SevenNet-l3i5 (machine-learned potential) run on rhombohedral Ag2CoSn3Se8 [R-3m], neutral V_Sn defect, 28-atom supercell, elemental reference states finished: formation energy E_f = 2.45 eV
HSE06 run on triclinic Lu4Hf3O12 [P-1], P_O defect (site 6 of 6), substituted fraction x = 1/24 finished: a-axis lattice constant = 6.282 Å, b-axis length = 6.220 Å, c-axis lattice parameter = 6.684 Å, mean dopant-site bond length (CN = 4) = 2.597 Å, relative change in volume per atom = 2.842 %